First-principles data

TiSnF8, sheet, +2% biaxial strain in its plane by GGA-PBEsol => ionization energy 10.4 eV
SnSe (stannous selenide), freestanding sheet by GGA-PBE => ionization energy 4.3 eV
NbOBrI, freestanding sheet, biaxial strain ε$_{∥}$ = -1.5% by GGA-PBEsol => ionization energy 5.3 eV
HgZnCl4, sheet, +1.5% uniaxial strain in its plane, at right angles to a shortest lattice vector by revPBE => ionization energy 7.5 eV
HfO2, sheet by HSE => ionization energy 9.0 eV
WSeTe, freestanding sheet by GGA-PBE => ionization energy 4.8 eV
MoO$_{3}$ (molybdic anhydride), freestanding sheet, biaxial strain ε$_{∥}$ = -1% by r²SCAN => ionization energy 8.8 eV
ordered Cd$_{0.75}$Zn$_{0.25}$Cl$_{2}$, freestanding sheet by r²SCAN => ionization energy 8.1 eV
GeBiSbTe4, sheet, -2% uniaxial strain in its plane, at right angles to a shortest lattice vector by GGA-PBE (remark: doubtful) => ionization energy 5.1 eV
LiO4Br, sheet by revPBE => ionization energy 7.8 eV
VSe2, sheet by GGA-PBE => ionization energy 5.6 eV
Sb2STe2, sheet by r²SCAN (remark: doubtful) => ionization energy 5.8 eV
BiSbSTe$_{2}$, freestanding sheet, biaxial strain ε$_{∥}$ = +3% by GGA-PBEsol (remark: doubtful) => ionization energy 5.4 eV
InS (indium(II) sulfide), freestanding sheet by HSE06@PBE => ionization energy 6.9 eV
Ga$_{3}$As$_{2}$N, freestanding sheet by HSE03 => ionization energy 5.0 eV
ordered SnS$_{1.25}$Se$_{0.75}$, freestanding sheet, in-plane uniaxial ε = +1%, ⊥ shortest lattice translation by optB86b-vdW (remark: doubtful) => ionization energy 6.2 eV
ordered Hf$_{0.5}$Zr$_{0.5}$Se$_{3}$, freestanding sheet by GGA-PBEsol (remark: doubtful) => ionization energy 5.2 eV
ordered MoSe$_{0.5}$S$_{1.5}$, freestanding sheet by GGA-PBE => ionization energy 5.7 eV
GeSe, sheet, +3% uniaxial strain along a shortest lattice vector, other dimensions held by revTPSS => ionization energy 4.6 eV
ordered Sn$_{0.75}$Ge$_{0.25}$S$_{2}$, freestanding sheet, uniaxially strained by +3% along a shortest lattice vector, transverse dimensions unchanged by GGA-PBE => ionization energy 7.1 eV
ScSbSeTe2, sheet, -1% uniaxial strain along a shortest lattice vector by RPBE (remark: doubtful: the k-points may have missed a band edge, or a crossing of bands) => ionization energy 5.6 eV
HfSSe, freestanding sheet, biaxial strain ε$_{∥}$ = +1.6% by PW91 (remark: doubtful) => ionization energy 6.0 eV
Al$_{2}$BN$_{3}$, freestanding sheet, biaxial strain ε$_{∥}$ = +2% by GGA-PBEsol => ionization energy 5.4 eV
ordered Sn$_{0.5}$Si$_{0.5}$SSe, freestanding sheet, biaxial strain ε$_{∥}$ = +1.5% by HSE06@PBE (remark: doubtful) => ionization energy 6.7 eV
SnSSe, freestanding sheet by GGA-PBEsol (remark: doubtful) => ionization energy 5.9 eV
MoSeTe, sheet, +4.8% biaxial strain in its plane by LDA (remark: doubtful) => ionization energy 5.6 eV
CrMoO$_{6}$, freestanding sheet, biaxial strain ε$_{∥}$ = +0.5% by HSE (remark: doubtful) => ionization energy 9.9 eV
ordered In$_{0.5}$Ga$_{0.5}$S$_{0.5}$Se$_{0.5}$, freestanding sheet by rSCAN => ionization energy 6.2 eV
InSbSeTe$_{2}$, freestanding sheet by HSEsol (remark: doubtful) => ionization energy 5.9 eV
InTe (indium(II) telluride), freestanding sheet, in the unit cell of InSe by GGA-PBEsol => ionization energy 4.8 eV
GeAsSe, freestanding sheet, +2% in-plane uniaxial strain perpendicular to the shortest lattice vector, other dimensions fixed by HSE06@PBE => ionization energy 6.2 eV
SnSb$_{2}$Te$_{4}$, freestanding sheet, biaxial strain ε$_{∥}$ = +0.75% by GGA-PBE => ionization energy 5.0 eV